DFT results

HSE06 on r²SCAN geometries run on amorphous gallium zinc oxide with an atomic Ga:Zn ratio of 5:1, O atom (bonded to 3 Ga; 2.05 Å from the defect) at interstitial H (charge +1; as a hydroxyl; nearest metals Ga at 2.3 Å, Ga at 2.4 Å, Ga at 2.7 Å, Ga at 2.9 Å and Ga at 3.1 Å) (remark: such values missed their lab check; a learned potential made the glass) finished: ¹⁷O quadrupolar coupling constant C_Q = 4.87 MHz
r²SCAN run on a-In–Ga–Zn–O with cation ratio In:Ga:Zn = 3:1:1, O atom (bonded to 1 In and 2 Zn; 2.65 Å from the defect) at an O vacancy holding one H (charge -1; as H on metal; the missing O was bonded to 3 In and 1 Zn; nearest metals In at 2.0 Å, Zn at 2.2 Å, In at 2.3 Å, In at 2.3 Å and Ga at 3.0 Å) (remark: such values missed their lab check; a learned potential made the glass; it may ionize in a larger cell; metals trap two of the electrons, and in HSE06 such forms are almost never as stable as charge +1; includes a lasting rearrangement of the glass) finished: ¹⁷O quadrupolar coupling constant C_Q = 4.12 MHz, EFG asymmetry parameter η = 0.84
r²SCAN run on amorphous indium gallium oxide with an atomic In:Ga ratio of 1:5, O atom (bonded to 1 In and 2 Ga; 3.20 Å from the defect) at an O vacancy (charge +2; the missing O was bonded to 1 In and 2 Ga; nearest metals Ga at 1.7 Å, Ga at 2.3 Å, In at 2.5 Å, Ga at 3.0 Å and Ga at 3.2 Å) (remark: such values missed their lab check; a learned potential made the glass) finished: ¹⁷O quadrupolar coupling constant C_Q = 4.14 MHz, EFG asymmetry parameter η = 0.52
HSE06 on r²SCAN geometries run on a-In–Ga–Zn–O with cation ratio In:Ga:Zn = 1:2:1, O atom (bonded to 1 In and 2 Ga; 3.04 Å from the defect) at an O vacancy holding two H (charge +2; as one H on metal and a hydroxyl; the missing O was bonded to 2 Ga and 1 Zn; nearest metals Ga at 1.6 Å, Zn at 2.7 Å, Ga at 2.8 Å, Ga at 2.8 Å and Ga at 3.1 Å) (remark: such values missed their lab check; a learned potential made the glass) finished: ¹⁷O quadrupolar coupling constant C_Q = -3.16 MHz